Computed values

At the MACE-MPA-0 (machine-learned potential) level, K2CN2 (C2/m) shows a volume of 18.1 Å³ per atom.
At the WC level, PdNi₂Al (P4/mmm, #123) (-1% [001] uniaxial strain) shows a magnetic moment of 0.11 μB per atom.
According to hybrid DFT (HSE06), Zr₂Ir (I4/mcm, #140) has a formation energy of -0.78 eV per atom.
At the PET-OMAD-S (machine-learned potential) level, VTa₄MoC₆ (P3̄m1, #164) shows a volume of 10.5 Å³ per atom.
According to optB86b-vdW, Ta (Im-3m) (-1.5% biaxial strain in the (111) plane) has a resistivity times mean free path, ρλ (in the basal plane) of 4.165 10⁻¹⁶ Ω m², a resistivity times mean free path, ρλ (along c) of 4.032 10⁻¹⁶ Ω m², an energy relative to the unstrained cell of 7.340 meV/atom and a mean in-plane stress, positive in tension of -4.478 GPa.
According to optB86b-vdW, CaLiBi (I4/mmm, #139) (lattice parameters set to CaMgBi values) has a calculated band gap of 0.00 eV.
At the DFT (PBEsol) level, ScIrRh₆ (Fm3̄m, #225) shows a bulk modulus of 268 GPa.
According to DFT (PBEsol), CaLa₂Zn (P4/mmm, #123) ((100) biaxial strain, ε = -1.6%) (remark: without LO-TO splitting) has a highest zone-center phonon of 146 cm⁻¹.
According to HISS, NbTa₂C₂ (R3̄m, #166) has a calculated band gap of 0.00 eV.
According to SOGGA11, Al₂In₂NP₂As (Pm, #6) has a formation energy of -0.42 eV per atom.
According to rSCAN, SnCdHg₃S₅ (R3m, #160) (remark: doubtful) has a hole mass (harmonic mean over directions) of 0.299 m_e.
According to GFN1-xTB (tight binding), GeBi₄Te₇ (P3̄m1, #164) (-0.8% [112̄0] uniaxial strain) has an energy relative to the unstrained cell of 0.208 meV/atom and a uniaxial stress, positive in tension of -0.321 GPa.
According to PBEsol+DMFT, oP10-iron tetraboride has a largest lasting moment of a d shell in the paramagnet of 0.169 μB, a largest instantaneous moment of a d shell of 1.598 μB and a mass enhancement of the quasiparticles of 1.177.
At the DFT (PBEsol) level, YRh₂Sn (I4/mmm, #139) shows a phonon-limited resistivity at 300 K of 15.2 μΩ cm.
At the mBEEF level, Sr₄SbPBr₂ (I4̄m2, #119) (at a pressure of 1 GPa) shows a volume of 33.9 Å³ per atom.
According to r2SCAN+D3(BJ), SnGe₅P₆ (Cm, #8) has a shortest distance from Sn to its first shell of neighbours of 2.506 Å and a longest distance from Sn to its first shell of neighbours of 2.612 Å.